Within derived from the RPA on the spins' coupling (on r2SCAN+U's orbitals), Na3MoO4 (space group Pmn2_1, orthorhombic) is found to have a lead of the best antiparallel order over parallel spins by the RPA of 1 meV per magnetic atom.

manganese(II) selenite (space group Pnma, orthorhombic) was studied in derived from the RPA on the spins' coupling (on r2SCAN+U's orbitals), where its lead of the best antiparallel order over parallel spins by the RPA equals 12 meV per magnetic atom.

Within derived from the RPA on the spins' coupling (on r2SCAN+U's orbitals), Ba3CrO5 (space group I4/mcm) (remark: too small to rank the orders) is found to have a lead of the best antiparallel order over parallel spins by the RPA of 1 meV per magnetic atom.

Cu(H2PO2)2 (space group Pbca) was studied in derived from the RPA on the spins' coupling (on r2SCAN+U's orbitals) (remark: too small to rank the orders), where its lead of the best antiparallel order over parallel spins by the RPA equals -0.2 meV per magnetic atom.

Within derived from the RPA on the spins' coupling (on r2SCAN+U's orbitals), Cu2Mg(PO4)2 (space group P-1) is found to have a lead of the best antiparallel order over parallel spins by the RPA of 4.7 meV per magnetic atom.

Within derived from the RPA on the spins' coupling (on r2SCAN+U's orbitals), RbCoCrF6 (space group C2/m) is found to have a lead of the best antiparallel order over parallel spins by the RPA of 6 meV per magnetic atom.

HfV2O6 (space group Pbcn, orthorhombic) was studied in derived from the RPA on the spins' coupling (on r2SCAN+U's orbitals) (remark: too small to rank the orders), where its lead of the best antiparallel order over parallel spins by the RPA equals -0.4 meV per magnetic atom.

CdMnTe2 (space group R3m, rhombohedral) was studied in derived from the RPA on the spins' coupling (on r2SCAN+U's orbitals), where its lead of the best antiparallel order over parallel spins by the RPA equals 23 meV per magnetic atom.

LaMn3Cr4O12 (space group Im-3, cubic) was studied in derived from the RPA on the spins' coupling (on r2SCAN+U's orbitals), where its lead of the best antiparallel order over parallel spins by the RPA equals 8.4 meV per magnetic atom.

Li2VOF4 (space group Cmcm) was studied in derived from the RPA on the spins' coupling (on r2SCAN+U's orbitals) (remark: too small to rank the orders), where its lead of the best antiparallel order over parallel spins by the RPA equals 0.0 meV per magnetic atom.

Within derived from the RPA on the spins' coupling (on r2SCAN+U's orbitals), LiVF5·H2O (space group C2) (remark: too small to rank the orders) is found to have a lead of the best antiparallel order over parallel spins by the RPA of 0.1 meV per magnetic atom.

Within derived from the RPA on the spins' coupling (on r2SCAN+U's orbitals), monoclinic nickel tungsten oxide is found to have a lead of the best antiparallel order over parallel spins by the RPA of 7.3 meV per magnetic atom.

Within derived from the RPA on the spins' coupling (on r2SCAN+U's orbitals), Co3Al2Si3O12 (space group Ia-3d, cubic) (remark: too small to rank the orders) is found to have a lead of the best antiparallel order over parallel spins by the RPA of 1 meV per magnetic atom.

LiV3O3F7 (space group P1, triclinic) was studied in derived from the RPA on the spins' coupling (on r2SCAN+U's orbitals) (remark: too small to rank the orders), where its lead of the best antiparallel order over parallel spins by the RPA equals 4.8 meV per magnetic atom.

Within derived from the RPA on the spins' coupling (on r2SCAN+U's orbitals), manganese gallium sulfide (space group I-4, tetragonal) (remark: too small to rank the orders) is found to have a lead of the best antiparallel order over parallel spins by the RPA of 2 meV per magnetic atom.

Within derived from the RPA on the spins' coupling (on r2SCAN+U's orbitals), spinel MnRh2O4 is found to have a lead of the best antiparallel order over parallel spins by the RPA of 7 meV per magnetic atom.

Within derived from the RPA on the spins' coupling (on r2SCAN+U's orbitals), MnP2O7 (space group P6_3/m, hexagonal) (remark: too small to rank the orders) is found to have a lead of the best antiparallel order over parallel spins by the RPA of -1.1 meV per magnetic atom.

Within derived from the RPA on the spins' coupling (on r2SCAN+U's orbitals), Al2MoF9 (space group P-3m1, trigonal) (remark: too small to rank the orders) is found to have a lead of the best antiparallel order over parallel spins by the RPA of 0.9 meV per magnetic atom.

Within derived from the RPA on the spins' coupling (on r2SCAN+U's orbitals), FeIn(BO3)2 (space group R-3, rhombohedral) is found to have a lead of the best antiparallel order over parallel spins by the RPA of 5.2 meV per magnetic atom.

Within derived from the RPA on the spins' coupling (on r2SCAN+U's orbitals), Li2MnF5 (space group C2/c, monoclinic) is found to have a lead of the best antiparallel order over parallel spins by the RPA of 6.7 meV per magnetic atom.

Within derived from the RPA on the spins' coupling (on r2SCAN+U's orbitals), Ni(NH3)2C2O4 (space group C2/m, monoclinic) is found to have a lead of the best antiparallel order over parallel spins by the RPA of 7.3 meV per magnetic atom.